According to r2SCAN+U, GdCrSeO6 (space group P-31c, trigonal) has a ⟨V_Bader⟩(Gd) of 14.9 Å^3, a ⟨V_Bader⟩(Cr) of 7.6 Å^3, a ⟨V_Bader⟩(Se) of 6.2 Å^3 and a ⟨V_Bader⟩(O) of 12.8 Å^3.
According to r2SCAN meta-GGA, Mg4IrIn (space group C2/c) has a per-atom electron population of the occupied Ir(5d) states of 8.6, a band center ε_5d − EF of occupied Ir states of -2.74 eV, a per-atom electron population of the occupied In(5s) states of 1.7, a band center ε_5s − EF of occupied In states of -5.63 eV, a per-atom electron population of the occupied In(5p) states of 3.6 and a band center ε_5p − EF of occupied In states of -2.29 eV.
At the r2SCAN meta-GGA level, Pr3CoGe2 (space group Pnma, orthorhombic) shows a partial DOS of Pr 5d states at EF per eV and Pr atom of 0.50, a partial DOS of Co 3d states at EF per eV and Co atom of 0.68, a partial DOS of Ge 4s states at EF per eV and Ge atom of 0.008 and a partial DOS of Ge 4p states at EF per eV and Ge atom of 0.23.
According to r2SCAN+rVV10, Li2BaGeTeSe3 (space group Cm, monoclinic) has a mean net atomic charge of Li from Bader analysis of 0.89 e, a mean net atomic charge of Ba from Bader analysis of 1.46 e, a mean net atomic charge of Ge from Bader analysis of 0.93 e, a mean net atomic charge of Te from Bader analysis of -0.93 e and a mean net atomic charge of Se from Bader analysis of -1.08 e.
According to r2SCAN meta-GGA, CuHfTiS4 (space group Imma, orthorhombic) has a formation energy per atom of -1.45 eV per atom.
At the r2SCAN+rVV10 level, ordered Ba2AsBr0.75Cl0.25 (space group R-3m, rhombohedral) shows a Br-site Vzz of -3.00 ×10²¹ V/m², an asymmetry parameter η of the Br EFG tensor of 0.10, an absolute value of eQV_zz/h at the bromine nucleus of 22.4 MHz, a highest NQR transition frequency for Br of 11.2 MHz, a Cl-site Vzz of -1.09 ×10²¹ V/m² and an asymmetry parameter η of the Cl EFG tensor of 0.00.
At the r2SCAN meta-GGA level, La3ZnGa2 (space group P-3m1, trigonal) shows an ε1 at 633 nm of -1.8 and an imaginary relative permittivity (2nk) at 633 nm of 25.
According to r2SCAN+rVV10, the 119Sn Mössbauer effect in CdSnBi2 (space group I-42d, tetragonal) has a Sn isomer shift relative to CaSnO3 or SnO2 of 2.14 mm/s, a quadrupole splitting ΔEQ of Sn of -0.06 mm/s, a Sn-site Vzz of 0.75 ×10²¹ V/m² and an asymmetry parameter η of the Sn EFG tensor of 0.00.
At the HSE06 hybrid DFT level, SrMo2(PO4)3 (space group P-1, triclinic) shows a calculated electronic band gap of 1.50 eV.
At the r2SCAN meta-GGA level, TlCuTc2O8 (space group C2/m, monoclinic) shows a NN Tc–O separation of 1.72 angstrom, a NN Cu–O separation of 1.96 angstrom and a NN Tl–O separation of 2.86 angstrom.
At the r2SCAN+rVV10 level, Cs3AcU2Se6 (space group C2/m) shows a formation energy per atom of -1.78 eV per atom.
According to r2SCAN meta-GGA, Am2O2At (space group C2/m) has a per-atom electron population of the occupied Am(6d) states of 1.2, a band center ε_6d − EF of occupied Am states of -4.64 eV, a per-atom electron population of the occupied Am(5f) states of 6.6, a band center ε_5f − EF of occupied Am states of -0.68 eV, a per-atom electron population of the occupied O(2p) states of 4.7 and a band center ε_2p − EF of occupied O states of -4.63 eV.